Simulation summary

Compound; Symmetry; Case; Functional; Result
CdScRhPt; F-43m, no. 216; -; PBEsol+DMFT; "largest lasting moment of a d shell in the paramagnet 0.077 μB; largest instantaneous moment of a d shell 1.119 μB; mass enhancement of the quasiparticles 1.074"
Sc2Ru3Co; R-3m; +1% uniaxial strain along [0001]; PBEsol+DMFT; "largest lasting moment of a d shell in the paramagnet 0.349 μB; largest instantaneous moment of a d shell 1.528 μB; mass enhancement of the quasiparticles 1.326"
Mn2IrRu2PtAl2; P-4m2, no. 115; -; PBEsol+DMFT; "largest lasting moment of a d shell in the paramagnet 3.516 μB; largest instantaneous moment of a d shell 3.699 μB"
TaCo6Ti5; Cmmm, no. 65; pressure: 10 GPa; PBEsol+DMFT; "largest lasting moment of a d shell in the paramagnet 0.401 μB; largest instantaneous moment of a d shell 1.624 μB; mass enhancement of the quasiparticles 1.524"
SrCaPd2CuGe3; P1, no. 1; -; PBEsol+DMFT; "largest lasting moment of a d shell in the paramagnet 0.019 μB; largest instantaneous moment of a d shell 0.699 μB; mass enhancement of the quasiparticles 1.007"
B20 MnSi; -; uniaxial strain ∥ [001]: +1%; PBEsol+DMFT; "largest lasting moment of a d shell in the paramagnet 0.653 μB; largest instantaneous moment of a d shell 1.961 μB; mass enhancement of the quasiparticles 1.805"
cubic BaMoO3; -; -; PBEsol+DMFT; "largest lasting moment of a d shell in the paramagnet 0.590 μB; largest instantaneous moment of a d shell 1.803 μB; mass enhancement of the quasiparticles 1.599"
La2MnAlO6; R-3, no. 148; -; PBEsol+DMFT; "largest lasting moment of a d shell in the paramagnet 3.847 μB; largest instantaneous moment of a d shell 3.926 μB"
Pt3Ni5; P4/mmm, no. 123; -; PBEsol+DMFT; "largest lasting moment of a d shell in the paramagnet 0.355 μB; largest instantaneous moment of a d shell 1.068 μB; mass enhancement of the quasiparticles 1.869"
Y3TiCo8; R3m; -; PBEsol+DMFT; "largest lasting moment of a d shell in the paramagnet 0.403 μB; largest instantaneous moment of a d shell 1.656 μB; mass enhancement of the quasiparticles 1.615"
FeGaAl; I4mm, no. 107; -; PBEsol+DMFT; "largest lasting moment of a d shell in the paramagnet 0.203 μB; largest instantaneous moment of a d shell 1.647 μB; mass enhancement of the quasiparticles 1.468"
WMoN2; P-6m2, no. 187; -; PBEsol+DMFT; "largest lasting moment of a d shell in the paramagnet 0.111 μB; largest instantaneous moment of a d shell 1.714 μB; mass enhancement of the quasiparticles 1.088"